monoclinic hafnia, Irᵢ center, M_tot = 0 μ_B at q = +3, M_tot = 1 μ_B at q = +2 / HSE06 hybrid DFT (remark: a lower electronic state was found; such barriers missed their lab check, and real ones can be far lower) / activation barrier for capture of an electron at charge +3, Marcus model 0.28 eV
amorphous Si₃N₄, surface groups: 4.3 NH₂/nm² + 4.3 NH/nm², reaction [C2H3O2]* + Hf(OtBu)4 → OtBu* + [C2H3O2]Hf(OtBu)3 (Hf(OtBu)4 = tetrakis(tert-butoxo)hafnium) at a full inhibitor layer of acetic acid (bound by AcOH + NH2* → C2H3O2* + NH3; 4.3 per nm²), less one molecule per cell,, surface cell area 1.16 nm² / rev-vdW-DF2//r2SCAN+rVV10 (remark: not checked against measurements; its edge-sharing tetrahedra may be unusually reactive; one patch of a glass that a learned potential made; the slab has a lower form) / ΔEr for forming the adsorbed products from the non-interacting reactants -0.68 eV / reaction energy from the separated reactants to the separated products -0.41 eV
amorphous Al₂O₃/amorphous InGaZnO₄ heterostructure, In atom (bonded to 5 O at 2.00 to 2.43 Å; 2.1 Å from the defect's centre; 1.1 Å into the amorphous InGaZnO4 from the interface) at an O vacancy (charge +2; 0.4 Å into the amorphous Al2O3 from the interface) in a stack / r2SCAN ΔSCF on HSE06 geometries (remark: atoms' shifts narrowly missed their lab check; one small model of the interface; includes a wider rearrangement of the stack; atoms move off their sites) / In 3d chemical shift relative to the same atom in the absence of the defect -0.02 eV
4H-silicon carbide, Au_Si center, 4H polytype, hexagonal silicon site, q = -1, 2 unpaired spins, without phonon-carrier scattering, defect density 1e20 cm⁻³, orientation-averaged / HSE06 (partly with r2SCAN force constants) + T-matrix and Boltzmann transport (remark: the same calculation in r2SCAN missed its lab check on dopants that give free carriers; the defect's scattering is probably a little low; leaves out scattering by the defect's spin or reorientation; from a small supercell, whose images affect the defect strongly; the force constants are rough) / κL at 200 K 127 W m-1 K-1 / κL at 400 K 87.7 W m-1 K-1 / κL at 600 K 69.0 W m-1 K-1
amorphous indium-gallium oxide (3:1 In:Ga), In atom (bonded to 5 O and 1 H; to 6 O without the defect; 2.36 Å from the defect) at an O vacancy holding one H (charge -1; as H on metal; the missing O was bonded to 3 In and 1 Ga; nearest metals Ga at 1.3 Å, In at 1.7 Å, In at 2.6 Å, In at 2.6 Å and In at 3.7 Å) / LAK on r2SCAN geometries (remark: such values missed their lab check, which had only other elements; a learned potential made the glass; metals trap two of the electrons, and in HSE06 such forms are almost never as stable as charge +1) / QCC C_Q for In-115 168 MHz
HfO₂ + 12.5 at.% Te (cation basis), orthorhombic Pbca, antipolar, σ = 0, single SQS configuration, Hf₂₈Te₄O₆₄ / r2SCAN+rVV10 / mean atomic charge of Te from Bader analysis 2.48 e / mean atomic charge of Hf from Bader analysis 2.73 e / mean atomic charge of O from Bader analysis -1.35 e
gaseous WOS⁻, anion of: oxosulfidotungsten / ωB97M-V//ωB97X-D3(BJ) / ground-state 2S + 1 value 4
otherwise clean Al₀.₂₅Ga₀.₇₅N(10-10) surface, reaction Mg(C5H5)2(g) + NH2* → NH(MgC5H5)* + C5H6(g) (exchange with a surface group; the two bonds swap partners) at a surface Ga atom, adjacent N-H group, surface supercell of 1.29 nm² / HSE06-D3(BJ)//r2SCAN+rVV10 (remark: not checked against measurements; a higher saddle may lie on the way; crowded by its periodic images; one random arrangement of the alloy; the saddle covers only a later part of the step) / reaction barrier referenced to the starting point of the path 1.75 eV / ETS relative to separated reactants -2.07 eV / Ea,rev (from adsorbed products) 0.64 eV
zinc-blende SiGe, V_Si–Fᵢ center, ordered compound, not a random alloy, M_tot(q = +1) = 0 μB, M_tot(q = 0) = 1 μB / HISS (remark: the same atoms are lower as another defect) / mass-weighted displacement ΔQ between charge states +1 and 0 4.51 amu^½ Å / peak atomic displacement for the +1/0 charge-state pair 0.60 angstrom
the reaction Ru(EtCp)2* → Ru(cyclo[C(CHCH3)CHCHCHCH])(EtCp)* + H* on Ru(0001) precovered with 7.5 O per nm², 1.59 nm² cell / RPBE//rev-vdW-DF2 (remark: the barrier may be too high, as the path starts above the reactants' lowest state; the reactant is unbound in this method, so this means little) / activation energy from the adsorbed reactant 1.00 eV
chlorine incorporated in place of oxygen in a low-density amorphous InGaZnO₄ network (mass density 5.24 g/cm³), O site, originally CN = 3 with r(O–Ga) = 1.82, 1.89 Å and r(O–Zn) = 2.03 Å / HISS (remark: a learned potential made the glass; not checked against measurements; one site in one model) / O-vacancy filling reaction energy vs. ½Cl₂ (q_empty = 0, q_filled = +1, EF at CBM, favorable below zero) -3.16 eV / O-vacancy filling reaction energy vs. ½Cl₂ (q_empty = +2, q_filled = +1, EF at CBM, favorable below zero) -3.05 eV
(101) surface of α-cristobalite SiO₂ with 4.9 Q³ silanols/nm², band of the umbrella of CH3 bonded to N (4 modes per cell) at the reacting site before the step O-Hf(C5H5)(NMe2)2* → O-HfH(C5H5)(NMe2)* + MeN=CH2 (earlier: HfCp(NMe2)3 binds at O-H and loses NMe2 as HNMe2), 1.6 nm² surface cell / rev-vdW-DF2 (remark: not checked against measurements) / IR intensity per cell with the field normal to the surface 0.3 km/mol
clean (100) surface of TiN, imidazole adsorbed, surface cell area 1.16 nm² / r2SCAN+rVV10 (remark: not checked against measurements; its electronic state is in doubt) / molecular adsorption energy, E(surface + molecule) − E(surface) − E(molecule) -1.14 eV
Al₃Ni (space group Pnma), Al-rich by 0.2 at.% / PBEsol + dilute-defect thermodynamics (remark: the same calculation in r2SCAN missed its lab check on diffusion in compounds) / Ea^eff (V_Al, a axis, 300 °C), formation + migration 2.50 eV / total effective diffusion barrier (formation + migration) for Al_i along [100] at 300 °C 2.38 eV / total effective diffusion barrier (formation + migration) for Ni_i along [100] at 300 °C 3.56 eV
atomic bromine (one atom) on freestanding 1L 1H-WS₂ with one vacancy in the top S sublayer / transition-state theory on RPBE-D3(0) on r2SCAN+rVV10 geometries (remark: not checked against measurements; bonds of the sheet break open; the atom probably desorbs more easily than it passes; rough, by a factor of ten or more; no tunnelling) / log10 of the rate of crossing the barrier through the sheet in s⁻¹ (from where it lands from above, 25 °C) -131.5 / log10 of the rate of crossing the barrier through the sheet in s⁻¹ (from where it lands from above, 400 °C) -51.4
organosilicate glass (SiCOH) with one methyl group to each Si (modelled as Si22C22O33H66), one Ne atom, at one cell's bottleneck, centred 1.44 Å from the nearest atom of the undisturbed glass, closest contact Ne to H 2.37 Å / r2SCAN on r2SCAN+rVV10 geometries (remark: not checked against measurements; the glass is a bond-switching model) / percolation barrier for permeation through the glass, measured from the free gas 0.28 eV / overall diffusion barrier along the optimal minimum-energy path (MEP) through the glass, referenced to the lowest-energy site 0.32 eV
missing O atom near the interface of amorphous Al₂O₃ with amorphous InGa₃Zn₂O₈, 5.1 Å into the amorphous Al2O3 from interface 2, total charge +2, reaction: H in the O vacancy + H on a nearby anion → the vacancy + H2 / HISS (remark: one path at one site in one model; the H2 is bound to the site; the reactants have a lower arrangement; not checked against measurements) / forward activation energy 0.82 eV / reaction energy (negative = exothermic) 0.71 eV
amorphous indium-gallium oxide (1:1 In:Ga), O atom (bonded to 2 In and 1 Ga at 1.87 to 2.12 Å), quenched, defect-free, sample ID 2 / r2SCAN with semicore states (remark: such values missed their lab check; a learned potential made the glass) / ¹⁷O quadrupole coupling constant (C_Q) 3.89 MHz
surface-bound CH₃CH(CH₂)CH₃ on aluminum-terminated Al₃Ti(110) / RPBE//rev-vdW-DF2 (remark: the same calculation in rev-vdW-DF2 missed its lab check) / formation energy referenced to gas-phase CH₄ and H₂ 3.31 eV
gas-phase reaction SnCl3(StBu) → SnCl3(SH) + Me2C=CH2 / CCSD(T)//PBE0-D3(BJ) (remark: not checked against measurements) / molar enthalpy of reaction, Δ_rH_m, at 298 K 85.1 kJ mol⁻¹
platinum (space group Fm-3m), free-standing (111) nanofilm (thickness 1.36 nm), thickness of 6 atomic planes / DFT (PBEsol) (remark: this method missed its lab check on elements' work functions) / work function 5.87 eV
bare RuAl (110) substrate, surface Al atom (bonded to 6 Ru and 3 Al, and to F of the adsorbate; level with the adsorbate-free surface's top heavy atom) beside reacted HF (split into F (on Al and Ru) and H (on Ru)), areal coverage of 1.00 per square nanometer / r2SCAN+rVV10 (remark: other products may be lower) / minimum bond distance r_min(Al–Ru) 2.54 angstrom / distance from Al to its farthest bonded Ru neighbor 2.73 angstrom / shortest Al–Al bond length 2.87 angstrom / largest bond length d(Al–Al) 2.97 angstrom / length of the Al-F bond to the adsorbed species 1.76 angstrom
polar o-phase (Pca21) ZrO₂ (101) film with 8 layers of metal ions and vacuum on both sides, polar axis c, with 1 × (O²⁻ added on the positive face and O²⁻ taken off on the negative face) per 37 Å² cell / r2SCAN+rVV10 (remark: not checked against measurements; the k-mesh can miss a band edge) / ionization energy at the positive polar face 6.54 eV / ionization energy of the negative polar surface 5.32 eV / electron affinity χ of the positively poled surface 3.03 eV / electron affinity χ of the negatively poled surface 1.82 eV / calculated band gap (counting any surface states) 3.51 eV
In-Ga-Zn oxide (amorphous, 5:1:6 metal atomic ratio), O atom (bonded to 3 In and 1 Zn at 2.01 to 2.29 Å), quenched, defect-free, sample ID 2 / r2SCAN with semicore states (remark: such values missed their lab check; a learned potential made the glass) / ¹⁷O quadrupole coupling constant (C_Q) 2.13 MHz
NiAl (space group Pm-3m), N trapped at a vacancy of Al, N next to 2 Ni and 3 Al, one Ni atom moved from its own site to a site of Al / r2SCAN+rVV10 on rescaled r2SCAN geometries (remark: not checked against measurements; the lone vacancy reconstructs, with one Ni atom moved from its own site to a site of Al) / interstitial N–vacancy binding energy without zero-point correction (positive = attractive) 1.19 eV / zero-point-corrected vacancy binding energy E_bind of interstitial N (ZPE from r2SCAN, positive when binding is favorable) 1.19 eV
aluminum nitride (space group P6₃mc), ordered alloy with In substituting for 1 of 8 Al atoms, wurtzite phase, neutral Al₇InN₈ cell with P3m1 symmetry, under uniaxial tensile stress in the [0001] direction / r2SCAN meta-GGA / relative change in volume ΔV/V0 under 1% tensile strain 0.6 % / relative change in volume ΔV/V0 under 2.5% tensile strain 1.5 % / relative change in volume ΔV/V0 under 5% tensile strain 3.2 % / relative change in volume ΔV/V0 under 7.5% tensile strain 5.0 % / relative change in volume ΔV/V0 under 10% tensile strain 7.1 % / relative change in volume ΔV/V0 under 12.5% tensile strain 9.2 %
gaseous CO2 / PBE0-D3(BJ) / C–O distance 1.16 angstrom
cassiterite (stannic oxide), S_O center / HSE06 hybrid DFT (remark: a further charge may be stable) / most positive stable charge state 6 e / lowest stable charge state 0.00 e
borophosphosilicate glass (BPSG) with 3 B and 2 P atoms per 14 Si atoms (Si₂₈B₆P₄O₇₅ cell), one Ne atom, static geometry at the minimum-energy site of one simulation cell, centre 3.09 Å from the closest atom of the guest-free glass, closest contact Ne···O = 3.09 Å / r2SCAN+rVV10 (remark: the glass is a bond-switching model) / highest harmonic eigenfrequency of the guest with the glass immobilised 70 cm^-1 / rigid-host harmonic frequency ω of guest mode 2 (in descending order of frequency) 40 cm^-1
CH₂C(O)CH₂O adsorbed on the Cu (111) facet / rev-vdW-DF2 (remark: this method missed its lab check) / ΔEf (vs. CH₄(g), H₂O(g), H₂(g)) 4.02 eV
GaCl⁺ + AsH₃ + 2e⁻ channel in electron ionization of gas-phase GaCl(AsH₃) / r2SCAN-D4//ωB97X-D3(BJ) (remark: not checked against measurements) / thermochemical threshold Eth(0 K) 9.95 eV
vacuum-separated Hf₀.₅Zr₀.₅O₂ (-111) slab containing 3 cation layers and constructed from the monoclinic structure (space group P21/c), Hf and Zr on alternating planes, each surface covered with 4 H₂O per 44 Å² cell / HSE06 on r2SCAN+rVV10 geometries (remark: not checked against measurements; some molecules are loosely bound and turn easily; sensitive to the arrangement of H; the k-mesh can miss a band edge) / electron affinity measured from the bulk EC to the mean of the two surface vacuum levels 0.93 eV